Calculated properties

Formula & Space group & Case & Theory & Shortest C-Al distance [Å] \\
\hline
CuAl$_2$ & I4/mcm & interstitial C paired with Ti substituting for Al, θ phase structure, 96-site supercell, 2.01 Å apart, sharing 2 host neighbours, C beside 2 Al and 2 Cu & r2SCAN & 1.97 \\